Computed values

[PBE+D2] MoSeTe (space group Imm2, no. 44), Imm2 ordered phase, 65% dissimilar pairs: mh* (harmonic average over directions) = 1.344 m0